DFT results

crystal & space group & system & theory & calculated smallest direct gap [eV] \\
\hline
ordered GeSe₀.₃₇₅Te₀.₆₂₅ & No. 8 & -1.5% isotropic strain within the (001) plane & HSE06@PBE & 0.721 \\